First-principles data

SevenNet-l3i5 (machine-learned potential) gives Co4Rh (space group I4/m) (+1% biaxial strain in the (001) plane) (remark: without LO-TO splitting) a top optical phonon of 260 cm-1.
BEEF-vdW predicts that cubic TiCo₃B (space group Pm3̄m) (remark: without LO-TO splitting) has a top optical phonon of 727 cm-1.
PET-OMat-S (machine-learned potential) gives orthorhombic V₆Al₂C (space group Immm) (remark: doubtful; without LO-TO splitting) a top optical phonon of 713 cm-1.
DFT (PBEsol) predicts that orthorhombic Ti₃MoSi₂ (space group Fmm2) (remark: without LO-TO splitting) has a top optical phonon of 466 cm-1.